Calculated properties

1. YbS₂ (space group No. 205): r2SCAN bulk modulus 58 GPa
2. MgHfS₃ (space group No. 161): r2SCAN bulk modulus 87 GPa